At the r2SCAN+rVV10 level, HexSH adsorbed on amorphous SiO2 with 4.1 Si-CH3 per nm² (coverage 0.69 per nm², intact) (remark: one small patch, and a learned potential made the glass) shows a surface preparation energy (distortion to the adsorption geometry) of 0.03 eV, an adsorbate contribution to the deformation energy of 0.03 eV, an interaction energy of the deformed adsorbate and surface of -0.68 eV and a nonlocal dispersion contribution to the adsorption energy of -0.53 eV.